Q: What does r2SCAN+U give for tetragonal NiLiO2 [I4_1/amd, no. 141]?
A: The theoretical density is 4.86 g cm⁻³ and the signed distance to the hull of all other phases (positive above) is 8 meV atom⁻¹.
When NiLiO2 (layered, R-3m) is measured, the density is 4.8 g/cm³ (theoretical (crystallographic) density).

Task: estimate the r2SCAN+rVV10 result for Mn2Te2Se [P-3m1].
Answer: heat of formation -0.6 eV/atom

Task: estimate the r2SCAN+rVV10 result for triclinic WBaC2 [P1, no. 1] (remark: the magnetic order is undecided).
Answer: net magnetization 0.0 μB per atom

Task: estimate the r2SCAN meta-GGA result for monoclinic ordered In0.4Al0.6N [P2_1, no. 4].
Answer: heat of formation -1.0 eV/atom

Task: estimate the r2SCAN meta-GGA result for La2Co2Ru [C2/m].
Answer: max. atomic moment 1.85 μB, saturation magnetization 0.00 T, magnitude of the spin polarization at the Fermi level 0.00 % and ferromagnetic stabilization energy relative to the lowest competing magnetic order -19 meV per magnetic atom

Task: estimate the DFT (PBEsol) result for tetragonal CoMnLuSi2 [P4/nmm, no. 129].
Answer: rigidity modulus 90 GPa and Young's modulus E 227 GPa

Q: What does r2SCAN+U give for orthorhombic AlCu3O6 [Pmma, no. 51]?
A: The volume per atom is 10 Å³/atom.

Task: estimate the r2SCAN+rVV10 result for NaRh2NbO6 [Pnma].
Answer: heat of formation -1.8 eV/atom

Task: estimate the r2SCAN meta-GGA result for triclinic MoRuPdO6 [P1, no. 1].
Answer: volume per atom 12 Å³/atom

Q: What does r2SCAN meta-GGA give for hexagonal TiY2BaO6 [P6_3/mcm, no. 193]?
A: The theoretical direct band gap is 3.59 eV.

Q: What does r2SCAN meta-GGA give for hexagonal V5Nb2 [P6/mmm, no. 191]?
A: The theoretical density is 6.98 g cm⁻³, the cohesive energy per atom is 5.13 eV/atom and the density of states at the Fermi level is 0.994 per eV per atom.

Q: What does PBEsol+DMFT at 600 K with a fixed double counting, paramagnetic give for cubic Pt3Ni2 [P4_132, no. 213] (double counting: fixed, bands: pbesol, kelvin: 600)?
A: The theoretical paramagnetic-phase band gap from dynamical mean-field theory is 0.0 eV, the DMFT mass enhancement is 1.72, the DMFT-calculated electronic heat capacity coefficient per f.u. is 58.4 mJ/(mol K²), the max. long-lived local moment m_z (DMFT, PM phase) is 0.41 μB and the largest instantaneous local magnetic moment along one axis from DMFT is 1.06 μB.